{"compound": "ZrSSe", "space_group": "P1, triclinic", "system": "indium at the zirconium position (In_Zr) (next to 3 S and 3 Se), 1/12 substitution", "method": "LDA", "remark": "doubtful: it includes the strain energy of another functional's geometry", "substitution energy E_sub [eV]": 4.08}
{"compound": "TaN", "space_group": "P6_3/mmc, hexagonal", "system": "phosphorus at the nitrogen position (P_N), 1/18 substitution", "method": "GGA-PBE", "substitution energy E_sub [eV]": 3.70}
{"compound": "Ge3Sb2Se6", "space_group": "Cm", "system": "Si substituting for Sb (site 1 of 2), 1 in 6", "method": "r2SCAN+rVV10", "substitution energy E_sub [eV]": 0.10}
{"compound": "Pd2SrAs2", "space_group": "I4/mmm, tetragonal", "system": "germanium at the arsenic position (Ge_As), 1/10 substitution", "method": "r²SCAN", "substitution energy E_sub [eV]": 0.15}